First-principles data

Within HSE06, the (010) facet of lithium azide (LiN₃) (d_slab = 6.6 Å) is found to have an IP of 6.80 eV.

Within HSE12, the (10-11) surface of Li2CaAg2P2 in R-3m (3.6 Å film) (remark: doubtful: this k-mesh is coarse for a metal) is found to have an IP of 3.29 eV.